At the GGA-PBEsol level, B6 Mo1 Zr2 in P6/mmm, #191 shows a volume of 9.6 Å³ per atom.